Calculated properties

NiNb2Te2O10 [P-1, #2] / HSE06 hybrid DFT / theoretical least direct gap: 4.15 eV / theoretical band gap with spin-orbit coupling: 4.03 eV